Computed values

LaGa2 [P6/mmm, No. 191], -0.5% biaxial strain in the (0001) plane / DFT (PBEsol) / density of states N(E) averaged over approximately E_F ± 0.2 eV 0.560 states/eV per atom / Fermi velocity averaged over the Fermi surface 4.569 10⁵ m/s / strain energy per atom 0.710 meV/atom / direction-averaged in-plane stress σ_ip (positive for tension) -0.917 GPa
RuRh [R-3m, No. 166] / DFT (PBEsol) / density of states N(E) averaged over approximately E_F ± 0.2 eV 1.009 states/eV per atom / Fermi velocity averaged over the Fermi surface 6.200 10⁵ m/s
ZrPtS2Te2, sheet / DFT (PBE) / density of states N(E) averaged over approximately E_F ± 0.2 eV 0.295 states/eV per atom
Hf2MoSi6 [I4/mmm] / DFT-LDA / density of states N(E) averaged over approximately E_F ± 0.2 eV 0.376 states/eV per atom